Simulation summary

## monoclinic Ni2U3P2 (C2/m)
r2SCAN results
relative mass increase Δm/m0 for the first Fe uptake step: 50.0 %

## rhombohedral U5CN3 (R3m)
r2SCAN results
relative mass increase Δm/m0 for the first Fe uptake step: 19.1 %